AuCuCs₂Br₆ (I4/mmm, #139) by PBEsol → lowest optical phonon at the zone centre (negative if imaginary) 35.31 cm⁻¹
PdYMg (Pnma, #62) by PBEsol → lowest optical phonon at the zone centre (negative if imaginary) 73.10 cm⁻¹
AlV₂C (R3m, #160) by PET-MAD-S 1.6 (machine-learned potential) → lowest optical phonon at the zone centre (negative if imaginary) 177.7 cm⁻¹
BiRuSb (P2₁/c, #14) by MACE-MPA-0 (machine-learned potential) → lowest optical phonon at the zone centre (negative if imaginary) 51.96 cm⁻¹
Y5Ru4Ni (P4/mmm) by MACE-MPA-0 (machine-learned potential) → lowest optical phonon at the zone centre (negative if imaginary) 41.69 cm⁻¹
Au2SnSb2 (R-3m) by PET-OMat-S (machine-learned potential) → lowest optical phonon at the zone centre (negative if imaginary) 57.93 cm⁻¹
GaInAuCa (Cmc2₁, #36) by PET-OMat-S (machine-learned potential) → lowest optical phonon at the zone centre (negative if imaginary) 54.51 cm⁻¹
Sn₃Pt₂RhLa₃ (P6̄2m, #189) by PBEsol → lowest optical phonon at the zone centre (negative if imaginary) 80.78 cm⁻¹